Computed values

Calculations on TlSnF3 (space group R-3) with optB86b-vdW yield a density of 5.41 g/cm³.

Calculations on the (001) surface of Hf2Te (space group C2/m) with r2SCAN+rVV10 yield a surface energy of 0.44 J/m².